1. isolated system of one neutral boron atom and one neutral iodine atom, lowest-energy state found, classical scattering from the repulsive branch, B incident on I at rest, as a function of laboratory energy: scalar-relativistic r2SCAN (remark: not checked against measurements) elastic stopping cross section at 109 eV 46.4 eV Å², elastic stopping cross section at 326 eV 75.0 eV Å², elastic stopping cross section at 1085 eV 114 eV Å², elastic stopping cross section at 3256 eV 142 eV Å²
2. isolated system of one neutral chlorine atom and one neutral bismuth atom, lowest-energy state found, classical scattering from the repulsive branch, Cl incident on Bi at rest, as a function of laboratory energy: scalar-relativistic r2SCAN (remark: not checked against measurements) elastic stopping cross section at 117 eV 140 eV Å², elastic stopping cross section at 351 eV 255 eV Å², elastic stopping cross section at 1170 eV 450 eV Å², elastic stopping cross section at 3509 eV 685 eV Å²